Simulation summary

When the reaction Ru(dmbd)(CO)3* → Ru(dmbd)(CO)2* + CO* on Ru(0001) precovered with 7.5 H per nm² (1.59 nm² cell, dmbd: 2,3-dimethylbutadiene) is calculated with rev-vdW-DF2, the Ru-O separation at the saddle point for the dissociating bond is 3.14 Å, the modulus of the imaginary harmonic frequency of the transition structure on a rigid slab is 63 cm^-1, the q_Bader(ads) at the TS is -0.87 e and the zero-point energy correction to the forward activation energy is -0.04 eV.